Simulation summary

Formula, Symmetry, Case, Theory, Remark, Result
NF3 on aminated monoclinic HfO2(001) bearing 3.8 nm⁻² bridging NH2 and 3.8 nm⁻² bridging OH, -, "coverage 0.95 × 10¹⁴ cm⁻², molecular state", r2SCAN+rVV10, "the surface is metastable, as it has a lower form; at best metastable, as a reacted form is lower in r2SCAN+rVV10", shortest bond from adsorbate N to surface Hf 2.91 Å; largest change in F-N bond length on adsorption -0.011 Å
adsorbate-free AlN(10-10), -, "ordered monolayer of the phosphonic acid C12H24F3O3P (R-PO(OH)2 → RPO3H* + H*, R = 12,12,12-trifluorododecyl, H* on a surface anion), coverage 2.59 molecules nm⁻², 2 per surface cell", optB88-vdW on rev-vdW-DF2 geometries, "not checked against measurements; protons moved, so the layer isn't quite the equation's product", "reaction energy per molecule (from the uncoated surface and the gas, negative if favourable) -7.85 eV"
"rearranged amorphous SiO2 with OH, then modified by adding 0.7 HCl per nm²", -, "recoil ejection of H from the surface, kick along the outward normal to the H atom and not to its ligands, which has 1 H-Cl bond to the surface or its ligands and lies 0.71 Å below the highest atom, 1.45 nm² cell at 0 K, one trajectory after a recoil of 6.091 eV, the departing fragment being the kicked atoms with any ligands that hung on them, less any that have broken away", r2SCAN molecular dynamics, a learned potential made the glass, greatest force pulling the departing fragment back 0.03 eV/Å; rise of the departing fragment at the greatest force 0.02 Å
H2O* + F* -> HF* + OH* on Pt (111), -, -, harmonic transition-state theory on RPBE//rev-vdW-DF2, a lower minimum than the products' lies just after the saddle; the saddle is mainly another motion than the bond's breaking, "log10 of the backward rate constant in s⁻¹ (300 °C, per site at unit coverages) 11.1"
adsorbate-free GaN(10-10), -, "ordered monolayer of the carboxylic acid C12H24O3 (R-COOH → RCOO* + H*, R = 11-hydroxyundecyl, H* on a surface anion), coverage 3.04 molecules nm⁻², 1 per surface cell", rev-vdW-DF2, this kind of calculation missed its lab check; such changes were mostly too negative, "change in work function on coating (the step in the vacuum level, with no band bending) -1.07 eV"
diamond cubic silicon, -, "tellurium on a lattice site complexed with tellurium on a lattice site, lowest-energy structure taken separately for each charge", HSE06, -, transition level above valence band (+2/+1) 0.81 eV; pressure coefficient of the transition level's height above the valence band (+2/+1) -11 meV/GPa; pressure coefficient of the transition level's depth below the conduction band (+2/+1) -7 meV/GPa
sapphire (alumina), -, "nitrogen atom occupying an oxygen lattice site complexed with an yttrium atom occupying an aluminum lattice site, lowest-energy structure taken separately for each charge", r2SCAN, the supercell may bias an open shell's anisotropy; not checked against measurements, lowest principal value of the elastic dipole (positive if it expands the crystal) (charge 0) 17.4 eV; middle principal value of the elastic dipole (positive if it expands the crystal) (charge 0) 28.4 eV; highest principal value of the elastic dipole (positive if it expands the crystal) (charge 0) 28.9 eV
"N(CH3)2 ligand loss from adsorbed Al(N(CH3)2)3, Al(N(CH3)2)3* → Al(N(CH3)2)2* + N(CH3)2*, on the Al-terminated NiAl(100) surface", -, -, harmonic transition-state theory on r2SCAN+rVV10//rev-vdW-DF2, the same calculation in rev-vdW-DF2 missed its lab check on barriers, "log10 of the forward rate constant in s⁻¹ (200 °C) 5.7; log10 of the forward rate constant in s⁻¹ (300 °C) 7.1; log10 of the forward rate constant in s⁻¹ (400 °C) 8.0; log10 of the backward rate constant in s⁻¹ (300 °C, per site at unit coverages) 4.4; log10 of the reaction probability per collision from the gas (300 °C) 0.0"
reaction RhCp(CO)2* + H* → Rh(CO)2* + CpH* on Rh(100), -, -, rev-vdW-DF2, "this method missed its lab check; an adsorbate's ring lies on the surface, and has nearly left its metal; the saddle is only one stage's, and another may be higher; DFT didn't follow the whole path", activation barrier from the separately adsorbed reactants 1.05 eV
the reactant complex of the gas-phase oxidative addition Pt(PF3)3 + CH3CH2I → Pt(C2H5)I(PF3)3, -, singlet, r2SCAN-D4//ωB97X-D3(BJ), not checked against measurements, enthalpy at 298 K relative to the separated reactants -50.0 kJ/mol
the reaction Si2H6* → SiH3SiH2* + H* on Mo(321) precovered with 10.8 F per nm², -, 1.11 nm² cell, harmonic transition-state theory on optB88-vdW//rev-vdW-DF2, the same calculation in rev-vdW-DF2 missed its lab check on clean surfaces' barriers; an adsorbate has partly split; an adsorbed state may be short-lived; it may split as it lands; the saddle is mainly another motion than the bond's breaking, log10 of the forward rate constant in s⁻¹ (200 °C) 12.3; log10 of the forward rate constant in s⁻¹ (300 °C) 12.5; log10 of the forward rate constant in s⁻¹ (400 °C) 12.7
HfZrO4, Pc, "Al on Hf's site next to Si on Hf's site, an ordered alloy, in its lowest form at each charge", r2SCAN, not checked against measurements, "lowest principal value of the elastic dipole (positive if it expands the crystal) (charge -1, Fermi level at the valence band top) -11.9 eV; middle principal value of the elastic dipole (positive if it expands the crystal) (charge -1, Fermi level at the valence band top) 6.0 eV; highest principal value of the elastic dipole (positive if it expands the crystal) (charge -1, Fermi level at the valence band top) 12.0 eV"